## surface step CH₂CHCHCH₂* + O* → CH₂CHCCH₂* + OH* on the (110) face of molybdenum
r²SCAN+rVV10//rev-vdW-DF2 results
remark: not checked against measurements
reaction energy (each species adsorbed separately): 0.55 eV

## silicon dangling bond with two Si neighbors and one O neighbor, near the interface between Si(001) and HfSiO₄, 0.6 Å into the Si from interface 2, the lower (001) face of Si against HfSiO4, total charge +1, reaction: Si-H + H on an anion → bare Si + H2
HSE06 results
remark: one path at one site in one model; this method missed its lab check
reverse barrier: 0.11 eV

## missing O atom with S added, near the boundary of amorphous SiO₂ on amorphous InGaZnO₄, 0.8 Å into the a-InGaZnO₄ from interface 1
HSE06 results
remark: one site in one model; a metastable level; the glass itself may hold the carrier; this method missed its lab check
transition level above valence band of amorphous InGaZnO4 (+3/+2): 1.64 eV
transition level above valence band of amorphous InGaZnO4 (+2/+1): 2.28 eV

## non-crystalline TiO₂ with 4.1 surface OH groups per square nanometer, reaction C6H11* + H2 → C6H12 + H* at a full inhibitor layer of 3-hexyne (bound by hexyne + H* → C6H11*; 2.7 per nm²), cell footprint 1.46 nm², gas pressure set to 10 Pa
transition-state theory on r²SCAN+rVV10 results
remark: this method missed its lab check on layers' densities and losses; one patch of a glass that a learned potential made; the loss may only thin the layer; with estimated vibrations
log10 of the net rate per site in s⁻¹, ignoring competing reactions (150 °C): -33.6
log10 of the net rate per site in s⁻¹, ignoring competing reactions (250 °C): -26.7
log10 of the net rate per site in s⁻¹, ignoring competing reactions (350 °C): -22.1
log10 of the net rate per site in s⁻¹, ignoring competing reactions (450 °C): -18.7